First-principles data

At the PBEsol ΔSCF on r²SCAN+rVV10 geometries level, a P atom (in Cl2P; bonded to 2 Cl, and to Si of the surface) of reacted PCl3 (split into Cl2P (on Si) and Cl (on Si)) on H-covered Si(100)-p(2×1) with all dimers doubly occupied (one H per dimer Si) (0.85 nm⁻² coverage) (remark: not checked against measurements; other products may be lower; less sure, as electrons probably drifted into a level that the hole pulls down) shows a core-level P 2p3/2 binding-energy shift (relative to P bonded to 3 Cl in gaseous PCl3) of -3.60 eV.
At the PBEsol ΔSCF on r²SCAN+rVV10 geometries level, a P atom (in PH2; bonded to 2 H, and to Si and Ti of the surface) of reacted PH3 (split into PH2 (on Si and Ti) and H (on Si and Ti)) on bare, unpassivated (001) surface of the C54 polymorph of TiSi2 (0.64 nm⁻² coverage) (remark: not checked against measurements; the thin slab distorts; the surface is metastable, as it has a lower form; other products may be lower) shows a core-level P 2p3/2 binding-energy shift (relative to P bonded to 3 H in gaseous PH3, after adding the adsorbate-free surface's work function) of -3.36 eV.